Compound  System  Theory  Remark  Thermochemical threshold energy at 0 K [eV]
the gas-phase dissociative electron attachment e⁻ + ZnEt(NEtMe) → ZnEt + NEtMe⁻  -  PBE0-D3(BJ)//ωB97X-D3(BJ)  not checked against measurements  2.30
electron-induced dipolar dissociation of gaseous GaOBr into Br⁻ and GaO⁺  -  CCSD(T)//ωB97X-D3(BJ)  not checked against measurements  9.97
gas-phase dissociative electron attachment e⁻ + InCl(OiPr) → In(OiPr)⁻ + Cl  -  ωB97M-V//ωB97X-D3(BJ)  not checked against measurements  1.88
the gas-phase dissociative electron attachment e⁻ + WF(OH) → W(OH)⁻ + F  -  B2GP-PLYP-D3(BJ)//ωB97X-D3(BJ)  not checked against measurements; a ground state's spin is unsure  5.64
the gas-phase dissociative ionization e⁻ + TMDSO → (CH3)2SiHOSi(CH3)2⁺ + H + 2 e⁻  parent molecule: 1,1,3,3-tetramethyldisiloxane  ωB97M-V//ωB97X-D3(BJ)  not checked against measurements  9.75
electron-induced dipolar dissociation of gaseous SbHCl2 into Cl⁻ and SbHCl⁺  -  PBE0-D3(BJ)//ωB97X-D3(BJ)  not checked against measurements  8.28
gas-phase dissociative ionization e⁻ + Ru(acac)(CO)2 → Ru(acac)(CO)⁺ + CO + 2 e⁻  acac: acetylacetonato  B2GP-PLYP-D3(BJ)//ωB97X-D3(BJ)  not checked against measurements  9.74
electron-induced dipolar dissociation of gaseous LaCl2I into I⁻ and LaCl2⁺  -  PBE0-D3(BJ)//ωB97X-D3(BJ)  not checked against measurements  6.81
F-atom loss on electron ionization of gaseous ZrOF2 (products: ZrOF⁺ + F + 2 e⁻)  -  CCSD(T)//ωB97X-D3(BJ)  not checked against measurements  13.68
AsH3⁺ + Al⁻ ion-pair channel in gas-phase electron–Al(AsH3) collisions  -  ωB97M-V//ωB97X-D3(BJ)  not checked against measurements  9.55
the gas-phase dissociative ionization e⁻ + Mo(C2H4)(CO)5 → Mo(CO)5⁺ + C2H4 + 2 e⁻  -  B2GP-PLYP-D3(BJ)//ωB97X-D3(BJ)  not checked against measurements  9.66
gas-phase ion-pair formation e⁻ + Mo(O)Me → MoMe⁺ + O⁻ + e⁻  -  B2GP-PLYP-D3(BJ)//ωB97X-D3(BJ)  not checked against measurements  12.11
gas-phase dissociative attachment (e + CH3CHF → CH3⁻ + CHF)  parent molecule: 1-fluoroethyl radical  ωB97M-V//ωB97X-D3(BJ)  not checked against measurements  3.69
gas-phase dissociative electron attachment e⁻ + SiMe(OEt)3 → SiMe(OEt)2 + OEt⁻  -  r2SCAN-D4//ωB97X-D3(BJ)  not checked against measurements  3.37
electron-induced dipolar dissociation of gaseous P(O)H into H⁻ and PO⁺  -  r2SCAN-D4//ωB97X-D3(BJ)  not checked against measurements  10.62
dissociative electron attachment to gas-phase SiHBr2I yielding SiBr2I⁻ + H  -  ωB97M-V//ωB97X-D3(BJ)  not checked against measurements  0.42
the gas-phase dissociative electron attachment e⁻ + IrI(CO) → IrI⁻ + CO  -  B2GP-PLYP-D3(BJ)//ωB97X-D3(BJ)  not checked against measurements; a ground state's spin is unsure  0.60
the gas-phase dissociative ionization e⁻ + YCl3(NCMe) → YCl3 + MeCN⁺ + 2 e⁻  NCMe: acetonitrile  ωB97M-V//ωB97X-D3(BJ)  not checked against measurements  13.21
the gas-phase dissociative ionization e⁻ + AlClBr2 → AlClBr⁺ + Br + 2 e⁻  -  B2GP-PLYP-D3(BJ)//ωB97X-D3(BJ)  not checked against measurements  11.83
gas-phase dissociative ionization e⁻ + GeCl2(OtBu) → GeCl(OtBu)⁺ + Cl + 2 e⁻  -  r2SCAN-D4//ωB97X-D3(BJ)  not checked against measurements  11.07
dissociative electron attachment to gas-phase NbF2 yielding NbF⁻ + F  -  ωB97M-V//ωB97X-D3(BJ)  not checked against measurements; a ground state's spin is unsure  5.66
gas-phase dissociative electron attachment e⁻ + BiMe3 → BiMe2 + CH3⁻  -  ωB97M-V//ωB97X-D3(BJ)  not checked against measurements  2.12
gas-phase dissociative ionization e⁻ + AlMe2(nPr) → AlMe2 + nPr⁺ (rearranged) + 2 e⁻  -  B2GP-PLYP-D3(BJ)//ωB97X-D3(BJ)  not checked against measurements  10.44
dissociative (e,2e) ionization of gas-phase TaCl5(C2H4) to C2H4⁺ and neutral TaCl5  -  ωB97M-V//ωB97X-D3(BJ)  not checked against measurements  10.55